Computed values

| compound | space group | system | functional | calculated largest gap near E$_{F}$ [eV] | calculated E$_{gap}$ (HOMO-LUMO) [eV] |
|---|---|---|---|---|---|
| ordered Sn$_{0.375}$Si$_{0.625}$ | Fmm2 | substitutional As impurity at the Si site (site 3 of 3), 1/20 substitution | HSE06 | 0.378 | 0.000 |